DFT results

When intermetallic CaLa2Co (R3m) is calculated with r²SCAN, the nearest-neighbour bond length d(La–Co) is 2.74 angstrom and the shortest Ca–Ca distance is 4.01 angstrom.

We ran r2SCAN with HSE06 band edges on Mn on Sc's site in Sc3Ga5O12 (Ia-3d) (in the growth that favours it most) (remark: further charges may be stable) and found that its formation energy with the Fermi level at midgap is 0.95 eV.

We ran r2SCAN + spin-orbit coupling on EuBaI2F2 (P4mm) and found that its magnetic anisotropy energy density is 0.027 MJ/m³ and its anisotropy energy E_ani is 0.027 meV per magnetic atom.

When F-43m SiGe(110) on F-43m ZnS(110) is calculated with r2SCAN+rVV10 with HSE06 band edges (remark: not checked against measurements), the conduction-band offset (SiGe minus ZnS) is -0.23 eV.

When Ba6AuP2I3 (C2/m) is calculated with r2SCAN+rVV10, the distance to the convex hull is 39 meV/atom, the cohesive energy (E_coh) is 3.89 eV/atom, the density of states at the Fermi energy is 0.09 per eV per atom, the γ_bare is 2.6 mJ/(mol K²), the density is 5.04 g/cm^3 and the formation energy per atom including spin-orbit coupling is -1.502 eV/atom.

When the 193Ir Mössbauer spectrum of intermetallic VFeRhIr (I-4m2) is calculated with r²SCAN, the electric quadrupole splitting at the iridium nucleus is 1.84 mm/s, the Vzz(Ir) is 11.9 ×10²¹ V/m² and the Ir quadrupolar asymmetry parameter ηQ is 0.00.

We ran r²SCAN on intermetallic Mg2Hf3Pt3 (P6_3/mcm) and found that its Pt quadrupolar asymmetry parameter ηQ is 0.23.

When intermetallic Sr3Ir2In2 (Pbcm) is calculated with r²SCAN, the Vzz(Ir) is 20.4 ×10²¹ V/m², the Ir quadrupolar asymmetry parameter ηQ is 0.97, the magnitude of the Ir quadrupole coupling constant is 403 MHz and the highest-frequency Ir NQR line is 231 MHz.

We ran r2SCAN + spin-orbit coupling on Cu2HgSiTe2S2 (C2) (remark: The undoped crystal's own electrons and holes change the coefficient by 10 μV/K or more up to 10¹⁸ per cm³ at 600 K and up to 10¹⁹ at 900 K, and the second set's often at heavier doping and lower temperature too. Those values, of which some even have their sign reversed, hang on the gap, and on giving electrons and holes the same relaxation time. r2SCAN usually makes a gap too narrow. HSE06 gives these bands a gap of 0.96 eV) and found that its S (undoped, highest-σ direction, 300 K) is -56 uV/K.

When silver chromium zirconium sulfide (AgCrZrS4) (P2/m) is calculated with r²SCAN, the AFM ordering temperature (TN) is 51 K, the θCW is 49 K, the maximum magnon velocity is 4.3 km s⁻¹ and the lowest spin-wave speed c_min is 1.6 km s⁻¹.

When a Ti substitutional on Nb in NbBaSbO6 (P-31c) is calculated with r2SCAN with HSE06 band edges, the (0/-1) defect level above the top of the valence band is 1.67 eV and the (0/-1) defect level below the bottom of the conduction band is 2.54 eV.

When Ca8Pd5Pt (I-4) is calculated with r²SCAN, the Vzz(Pt) is -6.17 ×10²¹ V/m² and the Pt quadrupolar asymmetry parameter ηQ is 0.00.

When intermetallic Zr2NiIr (Pmn2_1) is calculated with r²SCAN, the magnitude of the Ir quadrupole coupling constant is 434 MHz and the highest-frequency Ir NQR line is 231 MHz.

We ran DD-RSH-CAM on a Nb substitutional on Sn in CdI2-type SnSe2 and found that its (0/-1) defect level above the top of the valence band is 1.27 eV and its (0/-1) defect level below the bottom of the conduction band is 0.18 eV.

We ran r2SCAN+rVV10 on HgCu2GeTe3S (Cm) and found that its rms vibrational amplitude of Cu in the a direction at 298 K is 0.133 angstrom, its RMS atomic displacement (Cu, b axis, 298 K) is 0.132 angstrom, its √⟨u_c²⟩ of Cu at 298 K is 0.137 angstrom, its rms vibrational amplitude of Hg in the a direction at 298 K is 0.167 angstrom, its RMS atomic displacement (Hg, b axis, 298 K) is 0.141 angstrom and its √⟨u_c²⟩ of Hg at 298 K is 0.148 angstrom.

When intermetallic PuRhPdAu (Pmmm) is calculated with r²SCAN, the Rh quadrupolar asymmetry parameter ηQ is 0.04 and the Pd quadrupolar asymmetry parameter ηQ is 0.11.

We ran r²SCAN on the 197Au Mössbauer spectrum of intermetallic AcMg2Au (Cmcm) and found that its electric quadrupole splitting at the gold nucleus is 2.85 mm/s, its Vzz(Au) is 26.8 ×10²¹ V/m² and its Au quadrupolar asymmetry parameter ηQ is 0.18.

When the 193Ir Mössbauer spectrum of nickel iridium oxide (NiIrO4) (P2/c) is calculated with r²SCAN, the electric quadrupole splitting at the iridium nucleus is 0.99 mm/s, the Vzz(Ir) is 5.79 ×10²¹ V/m² and the Ir quadrupolar asymmetry parameter ηQ is 0.84.

We ran r²SCAN on intermetallic MoPt6Al (P4/mmm) and found that its T_Curie is 228 K.

We ran r²SCAN on lanthanum rhodium gallium silicide (La3Rh4Ga2Si2) (Immm) and found that its universal anisotropy index (5G_V/GR + KV/KR − 6) is 0.26.

When strontium copper phosphide (SrCuP) (P6_3/mmc) is calculated with HSE06 + spin-orbit coupling, the intrinsic Seebeck coefficient along the c axis at 900 K is -8 uV/K.

When Ag3InAl2Se6 (I-4) is calculated with HSE06 + spin-orbit coupling, the intrinsic carrier concentration at 900 K is 6.9e+14 per cm³.

We ran r2SCAN with HSE06 band edges on barium tin niobium oxide (Ba6SnNb4O18) (R-3m) and found that its n-type Fermi-level limit below the conduction band edge is 1.20 eV.

We ran r²SCAN on Cu2GeS3 (Cmc21) and found that its upper limit of the intrinsic coercive field is 35.3 MV/cm.

When Ca2Au2Pb (P4/mbm) is calculated with r²SCAN, the visible transmittance T_vis at a film thickness of 10 nm is 39 %.

When Mn2Fe4Al2C (P4/mmm) is calculated with r2SCAN + spin-orbit coupling, the magnetic anisotropy energy density is -0.069 MJ/m³ and the anisotropy energy E_ani is -0.0077 meV per magnetic atom.

When the 197Au Mössbauer spectrum of Au2K2P2Se6 (C2/m) is calculated with r2SCAN+rVV10, the electric quadrupole splitting at the gold nucleus is -4.95 mm/s, the Vzz(Au) is -46.6 ×10²¹ V/m² and the Au quadrupolar asymmetry parameter ηQ is 0.11.

When nickel copper antimonide (Ni9CuSb2) (P4/mmm) is calculated with r2SCAN + spin-orbit coupling, the magnetic anisotropy energy density is -0.30 MJ/m³ and the anisotropy energy E_ani is -0.27 meV per magnetic atom.

When a Mn substitutional on Si in Si5O25P6 (R-3) (site 6c at 0 0 0.43) is calculated with r2SCAN with HSE06 band edges (remark: further charges may be stable), the (+1/0) defect level above the top of the valence band is 1.35 eV and the (+1/0) defect level below the bottom of the conduction band is 6.50 eV.

We ran r2SCAN + spin-orbit coupling on tetragonal CuMnAs and found that its orbital contribution to the Mn magnetic moment with spins oriented along the c axis is 0.017 μ_B and its m_orb(Mn) for M ∥ a is 0.014 μ_B.

When the 193Ir Mössbauer spectrum of AuIrSe4 (P2/m) is calculated with r²SCAN, the electric quadrupole splitting at the iridium nucleus is 1.11 mm/s, the Vzz(Ir) is 7.11 ×10²¹ V/m² and the Ir quadrupolar asymmetry parameter ηQ is 0.28.

We ran r²SCAN on intermetallic RaPbSn (P3m1) and found that its density of states at the Fermi level with spin-orbit coupling is 0.007 per eV per atom.